Task: estimate the DFT (PBEsol) result for Co5NiCu2 (No. 25).
Answer: density of states within about 0.4 eV of the Fermi level 1.087 states/eV per atom, spin polarisation near the Fermi level -64.69 % and largest spin moment on one atom 1.639 μB